Calculated properties

At the HSE06 ΔSCF on r2SCAN geometries level, a Zn atom (neighbours O at 1.92, 1.95 and 1.97 Å; H at 1.71 Å; nearest metal In at 2.90 Å; 1.71 Å from the defect) at interstitial H (charge -1; as H on metal; nearest metals Zn at 1.7 Å, In at 1.9 Å, Ga at 2.9 Å, In at 3.1 Å and Ga at 3.5 Å) in amorphous InGaZnO4 cooled from the melt at 270 K/ps (remark: not checked against measurements; a learned potential made the glass; usually not the lowest form at this charge; includes a lasting rearrangement of the glass; without the cell's charged background, about 0.2 eV higher per unit of positive charge) shows an E_B(Zn 2p) − ⟨E_B(Zn 2p, defect-free film)⟩ of -0.39 eV.